Formula & Space group & System & Method & Result \\
\hline
LiLuRhSb & F$\bar{4}$3m & using the LiScRhSb cell parameters & hybrid DFT (HSE06) & computed band gap 1.14 eV \\
CaFeNiSi2 & I-4m2 & -1% biaxial strain in the (001) plane & hybrid DFT (HSE06) & energy relative to the unstrained cell 2.618 meV/atom; mean in-plane stress, positive in tension -2.832 GPa \\
V4Co5Sb5 & I-4 & - & DFT (PBEsol) & energy of formation -0.30 eV/atom \\
SrCaIrAuIn$_{4}$ & P1 & ε$_{biax}$ = +2% in the (001) plane & DFT (r2SCAN) & lattice constant a 5.982 Å; lattice constant b 8.804 Å; lattice constant c 8.973 Å; density 8.300 g/cm³; mean distance to the nearest neighbour 2.854 Å; shortest distance from Sr to its first shell of neighbours 3.100 Å \\